Relaxed structures from a DFT study of these cases:
- an O vacancy with added H near the interface of SiO2 on the polar faces of GaN
- an O vacancy near the interface of SiO2 on the polar faces of GaN

They can include metastable forms and reference structures, such as a clean host or a free molecule. Learned potentials proposed many of the starting structures, and made any amorphous part.

A periodic cell (Ga79H7N75O72Si33, charge -1), relaxed in r2SCAN:
266
Lattice="11.4786 0 0 -0.4415 11.4701 0 0.483 -0.349 25.1699" pbc="T T T"
N 2.293 8.85 0.418
N 8.452 7.203 0.499
N 4.588 11.114 0.581
N 9.375 4.182 0.678
N 6.245 4.881 0.726
N 3.218 5.733 0.692
N 0.111 6.478 0.695
N 5.406 8.014 0.664
N 1.878 0.461 0.832
N 1.003 3.467 0.828
N 10.701 9.562 0.808
N 7.715 10.358 0.825
N 10.309 1.189 0.888
N 7.192 1.925 0.876
N 4.104 2.723 0.945
Ga 10.248 7.734 1.247
Ga 4.066 9.349 1.205
Ga 3.711 0.883 1.337
Ga 8.01 5.431 1.26
Ga 1.874 7.06 1.251
Ga 7.192 8.551 1.316
Ga 1.019 10.089 1.31
Ga 6.751 0.115 1.374
Ga 8.971 2.431 1.426
Ga 2.757 3.995 1.42
Ga 11.117 4.737 1.35
Ga 4.993 6.203 1.355
Ga 0.557 1.705 1.492
Ga 5.874 3.185 1.51
Ga 9.448 10.889 1.483
N 8.056 5.489 3.24
N 1.893 7.04 3.223
N 10.247 7.769 3.227
N 4.087 9.312 3.194
N 6.749 0.116 3.325
N 3.674 0.885 3.308
N 2.761 3.971 3.347
N 11.142 4.717 3.301
N 4.983 6.249 3.289
N 7.187 8.531 3.26
N 1.016 10.065 3.261
N 0.578 1.673 3.405
N 8.948 2.432 3.372
N 5.864 3.184 3.417
N 9.414 10.841 3.399
Ga 3.211 5.764 3.933
Ga 0.118 6.516 3.895
Ga 8.503 7.255 3.929
Ga 5.409 8.043 3.909
Ga 2.344 8.808 3.914
Ga 10.738 9.535 3.939
Ga 4.539 11.074 3.946
Ga 1.909 0.371 3.957
Ga 10.284 1.163 4.019
Ga 7.186 1.895 4.002
Ga 4.079 2.672 3.991
Ga 0.997 3.469 3.989
Ga 9.372 4.233 3.956
Ga 6.311 4.99 3.969
Ga 7.632 10.31 3.962
N 1.894 0.368 5.9
N 7.174 1.904 5.931
N 4.077 2.68 5.933
N 0.997 3.449 5.915
N 9.373 4.229 5.901
N 6.305 4.987 5.907
N 3.226 5.748 5.869
N 0.129 6.509 5.858
N 8.506 7.262 5.887
N 5.427 8.035 5.868
N 2.349 8.813 5.861
N 10.747 9.544 5.884
N 7.637 10.31 5.909
N 4.546 11.079 5.896
N 10.285 1.149 5.958
Ga 8.939 2.437 6.537
Ga 2.753 3.981 6.55
Ga 11.15 4.72 6.526
Ga 1.912 7.028 6.5
Ga 10.276 7.777 6.526
Ga 9.416 10.804 6.542
Ga 6.752 0.114 6.563
Ga 3.654 0.875 6.552
Ga 0.597 1.657 6.562
Ga 5.856 3.203 6.553
Ga 8.052 5.491 6.581
Ga 4.981 6.257 6.557
Ga 7.184 8.534 6.562
Ga 4.109 9.298 6.556
Ga 1.022 10.063 6.569
N 1.941 7.029 8.416
N 6.772 0.116 8.508
N 3.648 0.874 8.489
N 0.606 1.649 8.514
N 8.926 2.435 8.461
N 5.846 3.209 8.495
N 2.724 3.985 8.484
N 11.145 4.699 8.464
N 8.035 5.482 8.543
N 4.986 6.245 8.502
N 10.276 7.778 8.476
N 7.2 8.538 8.525
N 4.129 9.294 8.492
N 1.027 10.067 8.528
N 9.443 10.791 8.493
Ga 10.272 1.154 9.017
Ga 0.182 6.505 8.997
Ga 7.162 1.925 9.13
Ga 4.051 2.695 9.063
Ga 9.379 4.201 9.128
Ga 7.676 10.329 9.141
Ga 1.915 0.364 9.212
Ga 0.984 3.442 9.175
Ga 6.255 4.972 9.239
Ga 3.22 5.753 9.17
Ga 8.524 7.255 9.155
Ga 5.418 8.013 9.205
Ga 2.372 8.783 9.187
Ga 10.771 9.524 9.203
Ga 4.544 11.076 9.158
N 10.236 1.159 10.9
N 3.982 2.734 10.947
N 0.239 6.488 10.862
N 7.148 1.941 11.073
N 9.367 4.189 11.069
N 3.238 5.738 11.09
N 2.395 8.776 11.08
N 7.746 10.34 11.141
N 4.556 11.138 11.073
N 0.907 3.412 11.195
N 8.549 7.237 11.162
N 5.486 7.983 11.156
N 10.801 9.472 11.239
N 1.924 0.375 11.264
N 6.219 4.924 11.252
Ga 11.119 4.825 11.602
Ga 10.392 7.588 11.647
Ga 7.22 8.557 11.585
Ga 6.754 0.139 11.668
Ga 3.76 0.986 11.682
Ga 0.457 1.558 11.67
Ga 8.927 2.397 11.667
Ga 5.721 3.09 11.72
Ga 9.564 10.884 11.688
Ga 2.728 3.986 11.787
Ga 8.015 5.417 11.757
Ga 1.931 7.018 11.77
Ga 4.918 6.275 11.945
Ga 1.154 9.98 11.905
Ga 4.139 9.339 12.096
O 10.652 6.017 13.07
O 10.936 0.29 13.212
O 4.908 2.088 13.22
H 2.696 3.946 13.314
H 1.708 6.874 13.277
O 6.778 0.029 13.453
O 9.009 2.064 13.454
O 8.175 5.356 13.558
O 1.366 9.737 13.698
O 4.799 6.4 13.795
H 7.379 9.202 13.869
Si 9.6 5.604 14.243
Si 9.863 0.975 14.271
Si 7.063 10.557 14.494
Si 4.953 2.469 14.808
O 6.064 3.669 14.908
Si 2.346 9.509 14.942
O 8.514 11.212 14.872
O 10.091 4.303 15.047
O 3.146 8.105 15.025
O 3.439 10.724 15.04
Si 3.941 6.708 15.128
O 3.498 2.952 15.325
O 9.598 6.886 15.251
O 2.828 5.526 15.356
O 10.641 1.724 15.476
O 0.971 3.589 15.714
O 6.037 10.328 15.725
O 5.391 1.253 15.776
Si 2.5 4.063 15.941
Si 10.895 3.251 15.964
Si 4.652 11.145 16.012
O 7.402 5.829 16.064
Si 6.79 4.309 16.201
O 1.481 9.581 16.309
O 4.827 6.789 16.541
Si 8.533 6.953 16.454
O 7.904 3.271 16.739
O 8.16 8.528 16.671
O 10.456 9.905 16.895
O 5.649 4.447 17.35
O 10.357 3.35 17.512
O 2.659 4.109 17.532
Si 0.464 9.621 17.519
Si 8.98 9.662 17.516
O 4.215 10.841 17.536
O 8.052 10.973 17.721
Si 5.287 5.95 17.866
O 9.145 6.489 17.879
Si 8.827 3.201 18.077
O 0.486 8.201 18.329
O 0.894 10.825 18.541
O 6.621 6.455 18.698
O 8.584 1.823 18.873
Si 2.758 4.886 18.924
O 4.076 5.839 18.931
Si 7.989 0.331 19.038
O 9.328 9.195 19.036
Si 4.86 -0.141 19.06
O 8.364 4.378 19.104
Si 8.152 5.988 19.069
O 6.399 0.323 19.202
O 1.466 5.829 19.177
O 3.964 1.19 19.303
Si 0.988 7.319 19.592
O 2.883 3.69 19.988
O 4.017 10.074 20.031
Si 1.177 -0.117 20.07
O 2.265 8.066 20.24
O 1.619 1.425 20.303
Si 3.098 2.128 20.311
Si 9.417 10.108 20.381
O 8.129 11.079 20.378
O 8.611 6.635 20.467
O 10.675 11.116 20.485
O 11.244 7.125 20.661
Si 2.858 9.395 20.95
O 1.664 10.483 21.063
Si 9.786 7.366 21.309
O 9.506 8.953 21.493
O 3.939 2.206 21.686
O 5.352 0.04 22.313
O 3.24 8.945 22.47
Si 4.826 1.47 22.8
O 9.674 6.749 22.828
O 5.735 8.951 23.374
O 4.925 4.47 23.477
O 11.063 4.576 23.514
O 2.329 5.037 23.532
O 1.123 7.635 23.484
O 6.042 2.232 23.565
O 9.779 2.219 23.591
O 8.363 4.401 23.604
O 6.977 6.557 23.635
O 1.119 1.183 23.705
O 7.785 -0.257 23.776
O 4.277 6.905 23.775
O 8.319 8.63 23.814
Si 2.279 8.696 23.775
O 9.908 10.648 23.802
Ga 5.596 10.69 23.762
O 3.696 1.007 23.937
Ga 0.76 5.886 23.91
Si 8.529 7.046 23.935
O 1.614 10.189 23.862
Si 9.79 3.758 24.026
Ga 6.604 4.001 23.955
Ga 10.854 0.887 24.09
Si 3.778 5.377 24.067
Si 5.736 7.555 24.065
Si 2.301 0.267 24.246
Si 8.443 10.165 24.228
H 7.647 1.544 25.02
H 1.494 3.062 24.975
H 11.13 9.333 24.962
H 4.672 2.399 25.101

A periodic cell (Ga79H7N75O72Si33, charge +1), relaxed in r2SCAN:
266
Lattice="11.4786 0 0 -0.4415 11.4701 0 0.483 -0.349 25.1699" pbc="T T T"
N 2.287 8.857 0.436
N 8.447 7.211 0.506
N 4.589 11.122 0.583
N 9.376 4.187 0.688
N 6.244 4.891 0.738
N 3.221 5.741 0.697
N 0.111 6.48 0.707
N 5.403 8.03 0.666
N 1.007 3.47 0.843
N 10.697 9.566 0.822
N 7.714 10.369 0.831
N 1.87 0.457 0.865
N 10.312 1.194 0.898
N 7.194 1.933 0.886
N 4.106 2.731 0.966
Ga 10.247 7.737 1.241
Ga 4.066 9.361 1.202
Ga 3.711 0.887 1.331
Ga 8.012 5.437 1.257
Ga 1.875 7.064 1.25
Ga 7.19 8.562 1.312
Ga 1.013 10.089 1.329
Ga 6.749 0.122 1.37
Ga 8.973 2.435 1.426
Ga 2.76 4.005 1.423
Ga 11.118 4.74 1.352
Ga 4.995 6.217 1.351
Ga 0.556 1.71 1.504
Ga 5.88 3.192 1.516
Ga 9.447 10.896 1.484
N 8.065 5.494 3.245
N 1.901 7.049 3.232
N 10.254 7.778 3.231
N 4.093 9.321 3.204
N 6.755 0.124 3.334
N 3.679 0.89 3.321
N 11.15 4.722 3.313
N 4.992 6.26 3.293
N 7.193 8.54 3.265
N 1.02 10.07 3.286
N 0.584 1.679 3.423
N 8.957 2.435 3.38
N 5.877 3.19 3.429
N 2.77 3.979 3.359
N 9.42 10.849 3.408
Ga 3.222 5.775 3.922
Ga 0.124 6.526 3.881
Ga 8.511 7.261 3.915
Ga 5.417 8.053 3.9
Ga 2.353 8.815 3.914
Ga 10.739 9.541 3.937
Ga 4.548 11.081 3.941
Ga 1.916 0.379 3.958
Ga 10.291 1.169 4.02
Ga 7.2 1.9 4.001
Ga 4.091 2.679 3.98
Ga 1.005 3.475 3.988
Ga 9.379 4.235 3.95
Ga 6.32 4.999 3.958
Ga 7.64 10.318 3.956
N 1.906 0.379 5.923
N 7.199 1.907 5.944
N 4.1 2.686 5.936
N 1.013 3.455 5.927
N 9.385 4.228 5.906
N 6.318 4.995 5.907
N 3.245 5.763 5.869
N 0.142 6.523 5.855
N 8.521 7.268 5.88
N 5.438 8.046 5.875
N 2.363 8.824 5.879
N 10.754 9.557 5.893
N 7.652 10.317 5.916
N 4.562 11.083 5.91
N 10.303 1.154 5.972
Ga 3.673 0.886 6.529
Ga 8.964 2.437 6.544
Ga 5.882 3.209 6.535
Ga 2.779 3.994 6.516
Ga 11.16 4.737 6.496
Ga 5.001 6.266 6.54
Ga 1.923 7.032 6.479
Ga 10.285 7.787 6.514
Ga 7.203 8.537 6.541
Ga 4.127 9.303 6.549
Ga 9.425 10.815 6.547
Ga 6.773 0.118 6.552
Ga 0.602 1.666 6.562
Ga 8.069 5.499 6.561
Ga 1.025 10.069 6.551
N 11.162 4.726 8.44
N 1.958 7.032 8.412
N 6.792 0.117 8.514
N 3.678 0.888 8.492
N 8.967 2.422 8.49
N 5.883 3.21 8.492
N 2.769 4.009 8.458
N 8.06 5.485 8.524
N 5.019 6.255 8.505
N 10.289 7.796 8.467
N 7.222 8.532 8.502
N 4.147 9.301 8.531
N 1.029 10.071 8.538
N 9.446 10.804 8.509
N 0.623 1.664 8.553
Ga 4.085 2.72 9.027
Ga 0.185 6.527 8.975
Ga 10.288 1.135 9.075
Ga 7.197 1.921 9.115
Ga 1.022 3.503 9.097
Ga 9.405 4.213 9.1
Ga 2.355 8.779 9.117
Ga 4.579 11.111 9.098
Ga 1.946 0.364 9.161
Ga 6.298 4.977 9.208
Ga 3.252 5.769 9.15
Ga 8.541 7.261 9.156
Ga 5.489 8.006 9.17
Ga 10.753 9.536 9.208
Ga 7.685 10.3 9.163
N 0.263 6.534 10.845
N 4.032 2.747 10.919
N 10.315 1.129 11.02
N 9.409 4.194 11.036
N 7.178 1.915 11.077
N 0.98 3.51 11.117
N 3.274 5.765 11.08
N 8.555 7.231 11.11
N 2.39 8.793 11.076
N 7.723 10.304 11.104
N 4.57 11.127 11.104
N 6.257 4.947 11.237
N 5.504 8.022 11.176
N 10.787 9.488 11.24
N 1.967 0.391 11.272
Ga 0.581 1.689 11.413
Ga 4.158 9.307 11.43
Ga 11.137 4.865 11.571
Ga 10.371 7.595 11.634
Ga 6.834 0.109 11.673
Ga 3.781 1.028 11.67
Ga 8.975 2.423 11.655
Ga 5.778 3.11 11.658
Ga 8.067 5.438 11.743
Ga 2.786 4.013 11.762
Ga 1.929 6.988 11.767
Ga 9.471 10.832 11.795
Ga 4.953 6.27 11.943
Ga 7.291 8.54 11.902
Ga 1.089 10.003 11.879
O 10.675 6.036 13.046
O 4.925 2.035 13.177
H 2.775 3.892 13.291
H 1.75 6.886 13.28
O 8.944 2.183 13.435
H 7.384 8.498 13.441
O 6.252 11.201 13.436
O 8.232 5.277 13.537
O 1.369 9.68 13.642
O 9.712 11.248 13.557
O 4.804 6.432 13.78
Si 9.641 5.589 14.233
Si 9.581 1.044 14.372
Si 4.983 2.45 14.742
O 6.115 3.592 14.872
Si 6.947 -0.029 14.956
O 10.199 4.318 15.041
O 3.132 8.078 14.979
Si 2.222 9.419 14.958
Si 3.957 6.678 15.135
O 3.284 10.689 15.061
O 9.6 6.871 15.232
O 10.708 1.72 15.322
O 2.922 5.418 15.342
O 8.361 0.536 15.364
O 3.583 2.811 15.427
O 5.574 1.047 15.534
O 1.051 3.5 15.718
Si 10.954 3.204 15.927
O 5.824 10.291 15.882
Si 2.562 3.982 15.988
O 7.391 5.807 16.009
Si 4.4 11.033 16.142
Si 6.81 4.294 16.175
O 1.366 9.476 16.306
Si 8.526 6.92 16.427
O 4.814 6.795 16.552
O 7.913 3.256 16.717
O 8.112 8.473 16.669
O 10.374 9.892 16.919
O 5.62 4.423 17.27
O 10.376 3.242 17.462
Si 8.908 9.59 17.547
O 2.696 4.053 17.572
Si 0.376 9.607 17.552
O 3.908 11.036 17.631
O 9.146 6.431 17.84
O 7.955 10.875 17.752
Si 5.289 5.913 17.86
Si 8.849 3.139 18.052
O 0.423 8.211 18.381
O 0.848 10.838 18.519
O 6.64 6.374 18.674
O 8.556 1.759 18.83
O 4.091 5.793 18.934
Si 7.94 0.281 19.045
Si 2.746 4.878 18.95
O 6.339 0.297 19.137
O 8.412 4.32 19.082
O 1.462 5.845 19.12
Si 8.181 5.929 19.053
O 9.266 9.13 19.059
Si 4.778 -0.071 19.178
O 3.971 1.288 19.468
Si 0.97 7.307 19.612
Si 1.112 -0.124 20.065
O 2.792 3.725 20.064
O 3.962 10.096 20.065
O 2.26 8.047 20.244
O 1.559 1.414 20.327
Si 3.006 2.174 20.432
O 8.631 6.586 20.446
Si 9.361 10.069 20.39
O 8.058 11.03 20.39
O 10.603 11.102 20.443
O 11.249 7.084 20.694
Si 2.802 9.387 20.972
O 1.583 10.45 21.049
Si 9.78 7.331 21.317
O 9.495 8.921 21.501
O 3.795 2.254 21.834
O 5.346 0.1 22.288
O 3.208 8.967 22.486
Si 4.786 1.494 22.847
O 9.653 6.732 22.837
O 5.718 8.971 23.367
O 4.936 4.513 23.464
O 11.063 4.572 23.521
O 2.329 5.037 23.541
O 1.111 7.631 23.5
O 9.774 2.219 23.604
O 6.001 2.253 23.61
O 8.358 4.404 23.618
O 6.963 6.569 23.641
O 1.131 1.19 23.727
Ga 5.588 10.714 23.734
O 7.778 -0.246 23.778
O 4.257 6.932 23.788
O 8.309 8.638 23.823
Si 2.26 8.696 23.799
O 9.904 10.657 23.806
Ga 0.759 5.88 23.916
Si 8.516 7.053 23.942
O 1.577 10.181 23.891
O 3.717 0.941 24.001
Si 9.787 3.759 24.032
Ga 6.599 4.021 23.964
Ga 10.859 0.893 24.095
Si 3.777 5.393 24.067
Si 5.724 7.574 24.063
Si 8.438 10.175 24.23
Si 2.289 0.252 24.279
H 7.65 1.555 25.029
H 1.497 3.06 24.989
H 11.135 9.342 24.976
H 4.693 2.413 25.123

A periodic cell (Ga79H7N75O72Si33, charge +1), relaxed in r2SCAN:
266
Lattice="11.4786 0 0 -0.4415 11.4701 0 0.483 -0.349 25.1699" pbc="T T T"
N 2.286 8.84 0.436
N 8.445 7.19 0.502
N 4.58 11.102 0.602
N 9.367 4.17 0.698
N 6.235 4.868 0.744
N 3.207 5.721 0.711
N 0.104 6.468 0.712
N 5.395 7.999 0.681
N 1.872 0.449 0.847
N 0.994 3.455 0.849
N 10.693 9.552 0.824
N 7.706 10.342 0.843
N 10.3 1.177 0.908
N 7.184 1.911 0.896
N 4.094 2.709 0.968
Ga 10.238 7.724 1.241
Ga 4.057 9.336 1.21
Ga 3.702 0.869 1.344
Ga 8 5.42 1.259
Ga 1.866 7.051 1.255
Ga 7.183 8.535 1.316
Ga 1.011 10.079 1.316
Ga 6.743 0.1 1.382
Ga 8.962 2.419 1.433
Ga 2.747 3.984 1.43
Ga 11.107 4.727 1.357
Ga 4.983 6.189 1.361
Ga 0.549 1.69 1.5
Ga 5.867 3.171 1.519
Ga 9.438 10.877 1.49
N 1.881 7.033 3.241
N 10.233 7.762 3.235
N 4.072 9.302 3.216
N 6.736 0.104 3.348
N 3.658 0.872 3.333
N 11.13 4.706 3.322
N 8.044 5.476 3.253
N 4.969 6.238 3.304
N 7.172 8.519 3.274
N 1.001 10.056 3.283
N 0.565 1.659 3.425
N 8.936 2.417 3.39
N 5.856 3.17 3.436
N 2.749 3.96 3.368
N 9.399 10.829 3.418
Ga 3.198 5.757 3.931
Ga 0.102 6.511 3.887
Ga 8.491 7.243 3.921
Ga 5.394 8.031 3.906
Ga 2.329 8.8 3.92
Ga 10.722 9.524 3.939
Ga 1.892 0.36 3.966
Ga 10.271 1.151 4.023
Ga 7.178 1.882 4.01
Ga 4.07 2.662 3.988
Ga 0.983 3.455 3.993
Ga 9.357 4.217 3.957
Ga 6.297 4.978 3.965
Ga 7.618 10.297 3.965
Ga 4.527 11.062 3.951
N 1.872 0.359 5.934
N 4.07 2.67 5.945
N 0.983 3.434 5.935
N 9.353 4.208 5.917
N 6.284 4.975 5.916
N 3.209 5.746 5.881
N 0.109 6.511 5.864
N 8.492 7.252 5.889
N 5.402 8.025 5.883
N 2.326 8.81 5.891
N 10.725 9.538 5.901
N 7.617 10.298 5.93
N 4.529 11.067 5.924
N 10.271 1.132 5.981
N 7.169 1.891 5.958
Ga 3.637 0.874 6.537
Ga 5.849 3.191 6.548
Ga 2.748 3.975 6.528
Ga 11.131 4.722 6.495
Ga 1.888 7.017 6.491
Ga 10.252 7.773 6.528
Ga 7.166 8.513 6.545
Ga 9.394 10.792 6.547
Ga 6.738 0.104 6.563
Ga 0.568 1.647 6.572
Ga 8.935 2.415 6.555
Ga 8.033 5.483 6.564
Ga 4.966 6.246 6.552
Ga 4.091 9.285 6.555
Ga 0.989 10.053 6.571
N 11.127 4.717 8.435
N 1.913 7.021 8.426
N 6.745 0.109 8.536
N 3.627 0.881 8.497
N 8.938 2.395 8.512
N 5.845 3.19 8.509
N 2.729 3.989 8.472
N 8.013 5.472 8.523
N 4.973 6.234 8.519
N 10.244 7.788 8.493
N 7.171 8.504 8.508
N 4.099 9.284 8.537
N 9.401 10.77 8.516
N 0.572 1.642 8.569
N 0.977 10.061 8.572
Ga 0.14 6.513 8.989
Ga 10.25 1.088 9.083
Ga 7.161 1.917 9.136
Ga 4.046 2.704 9.057
Ga 0.976 3.484 9.099
Ga 9.368 4.208 9.08
Ga 2.31 8.767 9.137
Ga 7.633 10.271 9.141
Ga 4.516 11.097 9.097
Ga 1.906 0.359 9.192
Ga 6.255 4.956 9.225
Ga 3.203 5.753 9.162
Ga 8.495 7.24 9.172
Ga 5.433 7.989 9.181
Ga 10.706 9.523 9.241
N 3.995 2.739 10.95
N 0.203 6.524 10.858
N 9.364 4.198 11.001
N 10.266 1.032 11.054
N 7.165 1.918 11.126
N 0.915 3.489 11.103
N 3.21 5.756 11.092
N 8.502 7.212 11.132
N 2.333 8.791 11.096
N 7.644 10.263 11.082
N 4.489 11.124 11.086
N 6.211 4.926 11.246
N 5.437 8.006 11.189
N 1.92 0.401 11.291
Ga 0.519 1.681 11.442
N 10.719 9.489 11.371
Ga 4.101 9.305 11.468
Ga 6.752 0.094 11.6
Ga 8.974 2.428 11.602
Ga 11.086 4.841 11.579
Ga 3.742 1.035 11.739
Ga 5.728 3.101 11.741
Ga 10.318 7.563 11.682
Ga 2.723 4 11.77
Ga 8.018 5.411 11.753
Ga 1.869 6.982 11.782
Ga 9.328 10.784 11.819
Ga 4.899 6.24 11.948
Ga 7.214 8.505 11.901
Ga 1.073 10.019 11.925
O 10.63 5.989 13.063
O 4.91 2.066 13.234
O 9.648 2.383 13.288
H 2.642 3.897 13.29
H 1.632 6.942 13.288
O 6.138 11.18 13.338
H 7.343 8.517 13.444
O 8.204 5.2 13.542
O 1.471 9.914 13.688
O 4.804 6.341 13.778
O 8.781 11.227 13.907
Si 9.587 5.58 14.259
Si 9.444 1.389 14.505
Si 7.528 -0.167 14.584
Si 4.929 2.5 14.831
O 3.174 8.109 14.77
O 6.067 3.67 14.907
Si 2.414 9.526 14.931
O 3.623 10.62 14.982
O 7.945 1.315 15.127
Si 3.921 6.707 15.087
O 10.114 4.373 15.172
O 9.534 6.923 15.176
O 3.477 3.019 15.291
O 2.768 5.566 15.309
O 10.57 1.76 15.586
O 6.247 10.538 15.741
O 5.291 1.268 15.801
O 0.974 3.565 15.76
Si 2.484 4.111 15.95
O 7.314 5.943 15.978
Si 4.733 11.138 16.038
Si 10.904 3.304 16.08
Si 6.764 4.404 16.179
O 1.593 9.538 16.308
Si 8.494 7.004 16.407
O 4.746 6.867 16.516
O 8.203 8.587 16.668
O 7.93 3.474 16.778
O 10.555 9.853 16.846
O 5.593 4.534 17.294
O 2.675 4.194 17.524
Si 0.546 9.57 17.515
Si 9.086 9.667 17.515
O 4.255 10.763 17.522
O 10.365 3.41 17.614
O 8.244 11.046 17.671
Si 5.254 6.032 17.843
O 9.101 6.475 17.813
Si 8.808 3.301 18.134
O 0.555 8.141 18.295
O 0.965 10.772 18.534
O 6.604 6.526 18.645
O 8.528 1.889 18.846
Si 2.793 4.91 18.949
O 4.07 5.918 18.93
Si 8.068 0.352 18.986
O 9.43 9.221 19.033
Si 4.931 -0.207 19.056
O 6.483 0.214 19.111
Si 8.127 6.055 19.055
O 8.341 4.449 19.186
O 4.071 1.147 19.302
O 1.481 5.799 19.267
Si 1.005 7.306 19.619
O 3.016 3.675 19.943
O 4.084 10.019 20.031
Si 1.256 -0.112 20.05
O 1.694 1.438 20.215
Si 3.185 2.11 20.278
O 2.263 8.082 20.262
O 8.216 11.13 20.332
O 8.586 6.754 20.422
Si 9.491 10.145 20.38
O 10.76 11.134 20.484
O 11.231 7.153 20.652
Si 2.902 9.392 20.966
O 1.757 10.532 21.065
Si 9.777 7.411 21.303
O 9.533 9.003 21.507
O 3.963 2.187 21.686
O 5.353 0.024 22.324
O 3.252 8.936 22.49
Si 4.832 1.456 22.814
O 9.647 6.748 22.801
O 5.73 8.939 23.398
O 4.914 4.45 23.499
O 11.049 4.577 23.534
O 1.122 7.624 23.496
O 6.042 2.214 23.592
O 9.767 2.21 23.614
O 8.356 4.404 23.63
O 2.318 5.015 23.552
O 6.962 6.542 23.646
O 1.112 1.177 23.727
O 7.78 -0.264 23.8
O 4.264 6.89 23.794
O 8.312 8.618 23.826
Si 2.278 8.686 23.783
O 9.905 10.637 23.831
Ga 5.594 10.677 23.772
O 3.695 0.997 23.95
Ga 0.757 5.877 23.917
Si 8.517 7.03 23.928
O 1.61 10.178 23.875
Si 9.782 3.75 24.04
Ga 6.597 3.986 23.962
Ga 10.847 0.879 24.101
Si 3.767 5.36 24.08
Si 5.724 7.538 24.078
Si 8.437 10.152 24.24
Si 2.297 0.257 24.253
H 7.636 1.53 25.04
H 1.486 3.049 24.995
H 11.122 9.331 24.978
H 4.661 2.385 25.123
